At the r²SCAN with a full core hole level, the mean spectrum of 8 random O atoms in underdense amorphous InGaZnO4 of density 5.53 g/cm³ (non-defective cell, melt-quench realization 5, spectrum broadened by 1 eV, photon energies calibrated using the experimental ZnO peak) (remark: such values missed their lab check; a learned potential made the glass) shows a photon energy at which the O K-edge absorption cross section first reaches 0.25 Mb of 532.08 eV, a center of mass of the O K-edge XAS spectrum between 528 and 548 eV of 538.62 eV and an O K-edge absorption peak energy (single peak) of 534.3 eV.

At the r²SCAN with half a core hole level, an O atom (neighbours Ga at 1.86 Å (which has 4 O), In at 2.11 Å (5 O), In at 2.11 Å (6 O); 2.78 Å from the defect) at an O vacancy (charge +2; the missing O was bonded to 3 In and 1 Ga; nearest metals In at 2.4 Å, Ga at 2.5 Å, In at 2.5 Å, In at 2.6 Å and Ga at 3.3 Å) in amorphous indium gallium oxide with an atomic In:Ga ratio of 2:1 (1 eV line broadening, absolute energy scale set by the measured peak of ZnO) (remark: such values missed their lab check; a learned potential made the glass; includes a lasting rearrangement of the glass) shows a photon energy at which the O K-edge absorption cross section first reaches 0.25 Mb of 531.57 eV, a center of mass of the O K-edge XAS spectrum between 528 and 548 eV of 538.74 eV, an energy of the 1st of 3 peaks in the oxygen K-edge X-ray absorption spectrum of 533.8 eV, an O K-edge absorption peak energy (2nd of 3 peaks) of 538.4 eV and a position of the 3rd of 3 oxygen K-edge X-ray absorption peaks of 541.9 eV.